Computed values

| compound | space group | system | theory | remark | result |
|---|---|---|---|---|---|
| LaAuSb2 | P4/nmm | - | PET-MAD-S 1.6 (machine-learned potential) | - | lowest zone-center optical phonon frequency (negative if imaginary) 33.10 cm^-1 |
| VSe | P6_3/mmc, No. 194 | - | PBEsol | not the ground state | total magnetic moment per atom 1.01 μB/atom |
| ordered Hf0.75Zr0.25Cl2 | R3m, No. 160 | - | rVV10 | - | heat of formation -1.73 eV per atom |
| CaYSe2 | R-3m, No. 166 | - | r2SCAN+SOC | - | heat of formation -2.16 eV per atom |
| Sc2Ag3 | I4/mmm | - | LDA | - | heat of formation -0.33 eV per atom |
| SrLaAgIn | F-43m | - | LAK | - | electronic density of states near the Fermi level (within about 0.2 eV) 0.712 states/eV per atom; mean magnitude of the group velocity on the Fermi surface 4.080 10⁵ m/s |
| Y2AuCu3 | P4mm, No. 99 | - | PET-OMat-S (machine-learned potential) | without LO-TO splitting | highest phonon wavenumber at q = 0 (without LO–TO splitting) 194 cm^-1 |
| ScBi2S4Br | C2/m, No. 12 | - | LDA | - | calculated Eg 1.64 eV |
| Mo2RhC | P6_3/mmc, No. 194 | - | r2SCAN | - | ρ_calc 9.841 g/cc; average nearest-neighbour interatomic distance 2.256 angstrom; lattice constant a 3.012 angstrom; c 13.18 angstrom; average distance from the Mo site to its 3 nearest neighbors 2.090 angstrom |
| Y3Ru2Au | P4/mmm, No. 123 | - | PBEsol | - | electronic density of states near the Fermi level (within about 0.2 eV) 0.466 states/eV per atom; Hill shear modulus 42.90 GPa; polycrystalline Young's modulus (Hill) 114.1 GPa; C11 197.7 GPa; C12 53.43 GPa; C13 89.30 GPa |
| Hf2TaC2 | R-3m, No. 166 | constrained to the Hf2ZrC2 lattice | HSEsol | - | electronic density of states near the Fermi level (within about 0.2 eV) 0.553 states/eV per atom |
| Cs2SrMg2S4 | C2/m | +1.6% biaxial strain in the (001) plane | MACE-MPA-0+D3(BJ) (machine-learned potential) | - | E_strained − E_unstrained 2.758 meV atom⁻¹; mean in-plane stress (negative in compression) 0.925 GPa |
| Ni5Si | Cmmm, No. 65 | - | PBEsol | - | bulk modulus 237 GPa |
| HgGa4Sb4Te | R3m, No. 160 | - | PBEsol | - | mean atomic volume 29.6 A^3/atom |
| Na2ZnSnCl6 | R3 | - | PET-MAD-S 1.6 (machine-learned potential) | - | C44 7.23 GPa; Poisson's ratio from the Hill-averaged bulk and shear moduli 0.396; speed of sound (longitudinal, polycrystalline) 3.485 km/s; polycrystalline transverse sound velocity 1.446 km/s; elastic-constant Debye temperature TD 166.7 K |
| MgSe | P4_2/mnm, No. 136 | +1.6% (100) biaxial strain | PBEsol+D4 | - | mean atomic volume 26.0 A^3/atom |